| Formula | Symmetry | Case | Theory | Remark | Result |
|---|---|---|---|---|---|
| As2Se3 (amorphous) | - | reaction As-As + HF → As-F + H-As of one molecule with one As-As bond, at one 2.46 Å bond picked as typical, with the attacked As bonded to 2 Se and 1 As, and the leaving As to 2 Se and 1 As at angles of 88° and 105° to the bond | PBE0-D3(BJ) on r2SCAN+rVV10 geometries | not checked against measurements; a learned potential made the glass | energy of the molecule beside the bond before it reacts (relative to the free gas and the empty glass) -0.40 eV |
| reaction MoCp(CO)2(NO)* → Mo(cyclo[CCHCHCHCH])(CO)2(NO)* + H* on Mo(321) precovered with 1.8 (Cp) per nm² | - | 1.67 nm² cell | optB88-vdW//rev-vdW-DF2 | the same calculation in rev-vdW-DF2 missed its lab check on clean surfaces' barriers; an adsorbed state may be short-lived | activation barrier from the adsorbed reactant 1.04 eV |
| non-crystalline In-Zn oxide of metal composition In:Zn = 2:1 | - | O atom (bonded to 1 In and 3 Zn; 2.75 Å from the defect) at interstitial H (charge +1; as a hydroxyl; nearest metals Zn at 2.3 Å, Zn at 2.4 Å, In at 2.7 Å, Zn at 2.9 Å and In at 2.9 Å) | r²SCAN | not checked against measurements; a learned potential made the glass; without the cell's charged background, about 0.2 eV higher per unit of positive charge; with the core hole its sign may differ | initial-state O 1s binding-energy shift (relative to its element's mean in the defect-free film) 0.02 eV; initial-state O 1s binding-energy shift (relative to the same atom without the defect) 0.07 eV |
| CdI2-type ZnBr2 bilayer with antiparallel AbC AcB stacking | - | sites lettered from the bottom, anions in capitals | rev-vdW-DF2 | not checked against measurements | electrostatic potential step (vacuum above minus below) 6.3 mV; interlayer shear mode of rigid layers 13.4 cm-1; interlayer breathing mode of rigid layers 28.1 cm-1; mean electrostatic potential at the upper layer's atoms minus the lower's 6.6 mV |
| amorphous InGaZnO4 generated with a cooling rate of 270 K/ps | - | O atom (bonded to 4 Zn; 2.90 Å from the defect) at an O vacancy (charge +2; the missing O was bonded to 1 In, 1 Ga and 1 Zn; nearest metals Zn at 1.9 Å, In at 2.2 Å, Zn at 2.5 Å, Ga at 3.1 Å and Zn at 3.4 Å) | HSE06 on r2SCAN geometries | such values missed their lab check; a learned potential made the glass; includes a lasting rearrangement of the glass | quadrupole coupling C_Q of ¹⁷O 2.44 MHz |
| Al(CH3)3Cl* → Al(CH3)3* + Cl* on the Al-terminated Ni2Al3(10-11) surface | - | - | harmonic transition-state theory on rev-vdW-DF2 | this method missed its lab check on barriers; the saddle has no imaginary mode on a rigid slab; an earlier saddle may be higher | log10 of the forward rate constant in s⁻¹ (200 °C) 9.8; log10 of the forward rate constant in s⁻¹ (300 °C) 10.1; log10 of the forward rate constant in s⁻¹ (400 °C) 10.2; log10 of the backward rate constant in s⁻¹ (300 °C, per site at unit coverages) 7.2 |
| interstitial H near the interface of Al2O3 on In-terminated InAs(001) | - | 0.1 Å into the amorphous Al2O3 from interface 2, the lower cation-terminated (001) face of InAs against Al2O3, bonded to 1 O at charge +1, bonded to 1 O at charge -1 | r²SCAN | one site in one model; one charge is only metastable; includes a wider rearrangement of the stack; the H stays a proton, with its electrons on the stack's own atoms; a charge may be bound only by the small cell; an unsure charge correction; the same calculation in HSE06 missed its lab check | transition level above valence band of InAs (+1/0) 0.25 eV; transition level above valence band of InAs (0/-1) 0.56 eV |
| a-Ga2O3 | - | Ga atom (neighbours O at 1.86, 1.86, 1.97 and 2.01 Å; nearest metal Ga at 2.66 Å; 1.8 Å from the defect) at an O vacancy with one H 3.0 Å away (charge 0; as H on metal; the missing O was bonded to 3 Ga; the metals nearest to the vacant site are Ga at 1.2 Å, Ga at 1.8 Å, Ga at 2.5 Å, Ga at 3.1 Å and Ga at 3.2 Å) | HSE06 on r2SCAN geometries | not checked against measurements; a learned potential made the glass; this method's Ga and In couplings were 30 to 70% too small in two measured radicals; the isotropic part lacks core polarization; this form is never the stable one in HSE06 | isotropic ⁶⁹Ga hyperfine coupling 411 MHz; principal ⁶⁹Ga hyperfine value (smallest in size) 378 MHz; principal ⁶⁹Ga hyperfine value (middle in size) 384 MHz; principal ⁶⁹Ga hyperfine value (largest in size) 472 MHz |
| (0001)-oriented AlN with three-quarters of a monolayer of fluorine atoms, referenced to the topmost aluminum layer | - | surface F atom (bonded to Al; accepting an H bond from O; 0.1 Å below the adsorbate-free surface's top heavy atom) beside intact adsorbed acetylacetone (enol), coverage 1.00 per nm² | r2SCAN+rVV10 | the slab has an unscreened polarization field; a bond of the surface opens | bond length F-Al 1.71 Å; hydrogen-bond length from H to its acceptor (accepted from O) 1.46 Å |
| aqueous cleavage of the Ge-Ge bond of Ge(OH)2-Ge on an edge of a ten-atom cage cut from germanium and capped with H, as on a (100) face (a cluster model of germanium) by HF2⁻ | - | 3 further explicit waters, etchant at 1 mol/L, an alternative to the lowest path found, direct path with no adduct | ωB97M-V/SMD//B3LYP-D4 | this method missed its lab check; ωB97M-V's barriers for Ge and SiGe are far above those from measured etch rates | Gibbs energy barrier at 25 °C (largest rise from the reactants or any minimum reached first) 115.1 kJ/mol |
| Ti on Ga's site with added H near the interface of amorphous Al2O3 on β-Ga2O3(-201) | - | 2.3 Å into the β-Ga2O3 from interface 1 | HSE06 | one site in one model; its depth differs with its charge | net spin moment (charge state 0) 0.00 μB |
| amorphous LaAlO3 | - | reaction La-O + HCl → La-Cl + H-O of one molecule with one La-O bond, at one 2.67 Å bond picked as typical, with the attacked La bonded to 7 O, and the leaving O to 1 Al and 3 La at angles of 100°, 102° and 103° to the bond, in the product | r2SCAN+rVV10 | a learned potential made the glass; other bonds change too; the molecule falls apart with no barrier | distance from the attacked La to the leaving O 4.08 Å; distance from the attacked La to the molecule's Cl 3.02 Å; distance from the molecule's Cl to the transferred H 1.97 Å; distance from the leaving O to the transferred H 0.98 Å |
| β-Si3N4(0001), bare and reconstructed | - | one impact of a neutral 25 eV Ar atom, incident along the normal, on a line that passes 1.78 Å from N 0.8 Å below the top and 0.46 Å from Si 1.9 Å below the top, slab at 0 K, depths below the host's highest atom, negative above it | r2SCAN molecular dynamics | one trajectory, not a mean | kinetic energy of the slab (at 171 fs) 5.48 eV |
| Ge(110) with every top Ge atom bearing a single H | - | etch step (*Ge)(*GeH)GeBr2 + Br2(g) → (*GeH)GeBr3 + *GeBr (Br2 breaking the Ge-Ge back bond; once the site has reacted with 1 HBr), 1.36 nm² cell | rev-vdW-DF2//r2SCAN+rVV10 | not checked against measurements | adsorption energy before reaction (negative if bound) -0.50 eV; reaction energy (from the separated reactants to the product) -2.76 eV |
| amorphous In-Ga oxide (In:Ga = 1:5) | - | O atom (bonded to 3 Ga; 2.71 Å from the defect) at interstitial H (charge +1; as a hydroxyl; nearest metals Ga at 2.5 Å, Ga at 2.6 Å, In at 2.8 Å, Ga at 2.8 Å and In at 2.9 Å) | r²SCAN | not checked against measurements; a learned potential made the glass; without the cell's charged background, about 0.2 eV higher per unit of positive charge; with the core hole its sign may differ | initial-state O 1s binding-energy shift (relative to its element's mean in the defect-free film) 0.46 eV; initial-state O 1s binding-energy shift (relative to the same atom without the defect) 0.05 eV |
| zircon (ZrSiO4) | - | F substituting for O, charge 0, spin 1/2, about Cs symmetry, nucleus: Zr with 7 O at 2.06 to 2.28 Å and 1 F at 2.28 Å, 3.91 Å from the atom with the most spin | r2SCAN on HSE06 geometries | hardly checked against measurements for such a metal; this charge is never the stable one; the orbital term is left out, and may be large; the isotropic part lacks core polarization; in a test radical the isotropic part was over 25% off the all-electron value | axial ⁹¹Zr hyperfine coupling b (A∥ = a + 2b) 1.73 MHz |
| amorphous Ga-Zn oxide (Ga:Zn = 1:1) | - | Zn atom (bonded to 4 O; 2.75 Å from the defect) at interstitial H (charge +1; as a hydroxyl; nearest metals Zn at 2.4 Å, Zn at 2.4 Å, Zn at 2.6 Å, Ga at 2.7 Å and Zn at 2.7 Å) | r²SCAN | not checked against measurements; a learned potential made the glass; includes a lasting rearrangement of the glass; without the cell's charged background, about 0.2 eV higher per unit of positive charge; with the core hole its sign may differ | initial-state Zn 1s binding-energy shift (relative to its element's mean in the defect-free film) 0.04 eV; initial-state Zn 1s binding-energy shift (relative to the same atom without the defect) 0.05 eV |
| OH-terminated m-HfO2(-111) (terminal OH: 2.3 nm⁻², bridging OH: 2.3 nm⁻²) | - | O atom (in C6H15O3Ti; bonded to C and Ti) of the adsorbed product of the step O-Ti(OiPr)3* + H2O → O-Ti(OH)(OiPr)2* + iPrOH (earlier: Ti(OiPr)4 binds at O-H and loses OiPr as iPrOH), coverage 0.76 per nm² | PBEsol ΔSCF on r2SCAN+rVV10 geometries | not checked against measurements; the product may have lower forms | core-level O 1s binding-energy shift (relative to O bonded to C and Ti in gaseous Ti(OiPr)4) 0.00 eV |
| non-crystalline In–Ga–Zn oxide with [In]:[Ga]:[Zn] = 1:2:1 | - | O atom (of a hydroxyl; neighbours Ga at 1.89 Å (which has 4 O), In at 2.23 Å (6 O); H at 0.975 Å; 0.98 Å from the defect) at interstitial H (charge +1; as a hydroxyl; nearest metals Ga at 2.5 Å, In at 2.7 Å, In at 3.0 Å, Zn at 3.0 Å and Ga at 3.1 Å) | HSE06 ΔSCF on r2SCAN geometries | a learned potential made the glass; without the cell's charged background, about 0.2 eV higher per unit of positive charge | core-level O 1s binding-energy shift (relative to its element's mean in the defect-free film) 1.75 eV |
| aqueous cleavage of the Si-O bond of Si(OH)3-OSO2OH (a cluster model of SiO2 in sulfuric acid) by OH⁻ with N(CH3)4⁺ | - | 3 further explicit waters, etchant at 1 mol/L, its parts already together, an alternative to the lowest path found, associative path | PBE0-D3(BJ)/SMD//B3LYP-D4 | this method missed its lab check | Gibbs energy barrier at 25 °C (largest rise from the reactants or any minimum reached first) 46.0 kJ/mol |
| an O dangling bond (backed by one Si) near the interface of amorphous SiO2 on monolayer MoS2 | - | 0.8 Å into the amorphous SiO2 from interface 2 | HISS | one site in one model; shallow levels aren't counted; includes a wider rearrangement of the stack | stable charge with the Fermi level at the VBM of monolayer MoS2 1 e; stable charge with the Fermi level at the CBM of monolayer MoS2 -1 e |
| substitutional N on a threefold-coordinated Si site with three Si neighbors near the SiO2/Si(001) interface | - | 0.8 Å into the Si from interface 2 | TASK | one site in one model; the same calculation in HSE06 missed its lab check | transition level above valence band of Si (0/-1) 0.73 eV |
| the aqueous cleavage of the Ge-O bond of Ge(OH)3-OH by HF with H3O⁺ | - | 3 further explicit waters, etchant at 1 mol/L, its parts already together, associative path | r2SCAN-D4/SMD//B3LYP-D4 | this method missed its lab check | Gibbs energy barrier at 25 °C (largest rise from the reactants or any minimum reached first) 26.5 kJ/mol; log10 of the Eyring rate per bond in s⁻¹ (25 °C, 1 mol/L of preassociated etchant) 8.1 |
| hexagonal La2O3 | P-3m1 | F on O's site next to a vacancy of O, charge -3, spin 1, on the O site with 6 La at a mean 2.73 Å and the O site with 4 La at a mean 2.39 Å, about C1 symmetry, nucleus: La with 5 O at 2.36 to 3.12 Å and 1 F at 2.94 Å, 3.84 Å from the atom with the most spin | r2SCAN on HSE06 geometries | the ground state is unsure | net spin on the atom (in its Voronoi cell) 0.245 electrons |